First-principles data

Task: estimate the GGA-PBEsol result for Sr2ScNbO6 (Fm-3m).
Answer: ν_VRH 0.253, longitudinal wave speed cL in a polycrystal 7.516 km/s, polycrystalline shear wave velocity 4.324 km/s and elastic Debye temperature θD 606.7 K

Q: What does rSCAN give for AlPtZr (P-62m) (remark: doubtful: it relaxed to a cell whose proportions differ from the given one's by over 8%)?
A: The enthalpy of formation is -1.15 eV atom⁻¹.

Q: What does r2SCAN+D3(BJ) give for SiP (P-3m1) (+2% biaxial strain in the (0001) plane)?
A: The lattice strain Δd/d0 of the (0001) planes is -1.884 %.

Task: estimate the LDA result for NbTiSc2Ge2 (P-4m2).
Answer: average DOS within approximately ±0.2 eV of the Fermi level 0.871 states/eV per atom

Q: What does GGA-PBEsol give for GaAl2As2Sb (I-4m2)?
A: The elastic modulus C13 is 47.41 GPa, the elastic modulus C33 is 97.59 GPa, the elastic modulus C44 is 44.61 GPa, the ν_VRH is 0.265, the hardness (Vickers, empirical estimate) is 5.379 GPa and the longitudinal wave speed cL in a polycrystal is 5.033 km/s.

Q: What does HSE06 give for Ge2STe (Cm) (under biaxial strain of +0.5% in the (001) plane)?
A: The calculated VBM–CBM gap is 0.92 eV.

Task: estimate the r²SCAN result for Co4MnY (F-43m).
Answer: net spin moment 1.71 μB/atom

Q: What does SCAN+rVV10 give for CdCu2GeS2Se2 (Fmm2) (-3.6% (001) biaxial strain, out-of-plane dimension fixed)?
A: The strain energy is 32.86 meV/atom and the avg. in-plane stress (+ = tension) is -6.982 GPa.

Q: What does GGA-PBEsol give for LuScSi2O7 (C2) (remark: without LO-TO splitting)?
A: The highest Γ-point phonon frequency is 1079 1/cm.

Q: What does SevenNet-0 (machine-learned potential) give for AlNbZrC (P-6m2)?
A: The G_VRH is 49.41 GPa, the E_VRH is 132.6 GPa, the total-energy difference E − E_P63mc is -6.84 meV/atom, the ν_VRH is 0.342, the longitudinal wave speed cL in a polycrystal is 5.981 km/s and the polycrystalline shear wave velocity is 2.931 km/s.

Task: estimate the GGA-PBEsol result for Li2HfZn2In (I4/mmm).
Answer: calculated VBM–CBM gap 0.00 eV

Q: What does GGA-PBEsol give for GaZn2LiO4 (I-42m)?
A: The min. optical phonon freq. at Γ (imag. as negative) is 148.1 1/cm, the mean electronic dielectric constant ε∞ is 4.000 and the n∞ (orientational average) is 2.000.

Task: estimate the GGA-PBEsol result for Nb3Ni (Pm-3n).
Answer: bulk modulus B0 198 GPa

Q: What does r2SCAN+D4 give for AlZn2CuS4 (I-4)?
A: The cell volume per atom is 18.7 Å^3/atom.

Q: What does HSE06 give for RhCdIn (Imma)?
A: The bulk modulus B0 is 103 GPa.

Q: What does WC give for Mg3BN3 (P4/mmm) (at 4 GPa)?
A: The calculated VBM–CBM gap is 0.23 eV.

Task: estimate the PET-OMat-S+D3(BJ) (machine-learned potential) result for Sn3Hf2S4Se6 (P3m1).
Answer: elastic modulus C44 6.70 GPa and ν_VRH 0.277

Task: estimate the GGA-PBEsol result for PbHg2MgS4 (I-4).
Answer: electron effective mass m* 1.23 mₑ

Q: What does r²SCAN give for NbRu3 (I4/mmm)?
A: The mass density is 11.30 g/cm^3, the mean nearest-neighbour (NN) spacing is 2.729 Å, the unit-cell edge length a is 3.859 Å, the lattice parameter c is 7.819 Å and the minimum nearest-neighbour distance for Ru is 2.729 Å.

Task: estimate the LDA result for PtPdCa2 (Fm-3m).
Answer: cell volume per atom 19.5 Å^3/atom

Q: What does GGA-PBEsol give for Hg3Ni2Zr (P6/mmm)?
A: The cell volume per atom is 18.0 Å^3/atom.

Task: estimate the B1WC result for BaPtF (R-3m).
Answer: calculated min. direct gap 1.937 eV

Q: What does r²SCAN give for NiMo3Ta2 (R-3m) (with the lattice vectors of Ta2V3Ni)?
A: The (ρλ)_c is 9.536 10⁻¹⁶ Ω m².

Q: What does GGA-PBEsol give for ZnVCaF6 (P312)?
A: The bulk modulus B0 is 79 GPa.